DFT results

An O atom (bonded to 3 In; 3.61 Å from the defect) at an O vacancy (charge +2; the missing O was bonded to 2 In and 1 Ga; nearest metals Ga at 2.4 Å, In at 2.5 Å, In at 2.5 Å, Ga at 3.0 Å and Zn at 3.1 Å) in InGaZnO4 with an amorphous structure was studied in HSE06 on r2SCAN geometries (remark: such values missed their lab check; a learned potential made the glass), where its nuclear quadrupole coupling constant C_Q of ¹⁷O equals 5.42 MHz.